Ca₂Ni₃PtSi₄ [P-4m2] by r2SCAN meta-GGA → real relative permittivity (n² − k²) at 633 nm -5.6, absorptive part ε_2 of the complex permittivity for 633 nm light 13
La3Pd2Sn4 [C2/m] by r2SCAN meta-GGA → L* value 72, redness (a*) 1, color parameter b* 1, colour coordinate C* (CIELAB) 2